Simulation summary

monoclinic GdTiMoO6 (P21/c, no. 14) | r²SCAN+U | density: 6.19 g/cm³ | energy above competing phases: 19 meV/atom
trigonal HgCd2Pt3Te6Cl6 (P-31m, no. 162) | r²SCAN+rVV10 | density: 6.91 g/cm³ | energy above competing phases: 29 meV/atom | cohesive energy: 3.28 eV/atom
beta-silicon carbide, temperature: 300 | Boltzmann equation in PET-MAD, on a structure that the potential relaxed and DFT didn't | share of the lattice thermal conductivity that is tunnelling between modes at 300 K by the Boltzmann equation in a learned potential: 1.19 % | share of the heat-carrying phonons' scattering that is by four-phonon collisions at 300 K by the Boltzmann equation in a learned potential: 1.8 % | free path beyond which half of the heat is carried at 300 K by the Boltzmann equation in a learned potential: 531.8 nm | lattice thermal conductivity along a at 300 K by the Boltzmann equation in a learned potential: 471.87 W/(m K) | lattice thermal conductivity along b at 300 K by the Boltzmann equation in a learned potential: 471.87 W/(m K) | lattice thermal conductivity along c at 300 K by the Boltzmann equation in a learned potential: 471.87 W/(m K); vs experiment: thermal conductivity 5 W/(cm K) (3C, 298 K), thermal conductivity 490 W/(m K) (β (3C), single crystal, 300 K)
hexagonal CsRhTe2 (P63/mmc, no. 194), temperature: 600, bands: hse06, doping: 21 | Boltzmann transport with scattering in proportion to the density of states (r²SCAN's bands fitted to HSE06's, with spin-orbit coupling) | Seebeck coefficient with 10²¹ electrons per cm³ at 600 K, with scattering in proportion to the density of states: 5 μV/K | Seebeck coefficient with 10²¹ holes per cm³ at 600 K, with scattering in proportion to the density of states: 77 μV/K